{"compound": "NbAl3", "space_group": "I4/mmm, No. 139", "system": "D0₂₂ structure, hydrostatic tension", "method": "RPBE", "hydrostatic tensile stress (at 0.8% mean linear strain) [GPa]": 2.77, "hydrostatic tensile stress (at 2% mean linear strain) [GPa]": 6.40, "hydrostatic tensile stress (at 4% mean linear strain) [GPa]": 11.2, "hydrostatic tensile stress (at 6% mean linear strain) [GPa]": 14.8, "hydrostatic tensile stress (at 8% mean linear strain) [GPa]": 17.3, "hydrostatic tensile stress (at 10% mean linear strain) [GPa]": 19.0}
{"compound": "ZrN", "space_group": "Fm-3m, No. 225", "system": "under negative hydrostatic pressure", "method": "DFT (PBEsol)", "remark": "past the first instability in r2SCAN", "hydrostatic tensile stress (at 8% mean linear strain) [GPa]": 37.5, "hydrostatic tensile stress (at 10% mean linear strain) [GPa]": 41.1, "hydrostatic tensile stress (at 12% mean linear strain) [GPa]": 43.3, "hydrostatic tensile stress (at 14% mean linear strain) [GPa]": 44.5, "hydrostatic tensile stress (at 16% mean linear strain) [GPa]": 44.8, "hydrostatic tensile stress (at 18% mean linear strain) [GPa]": 44.5}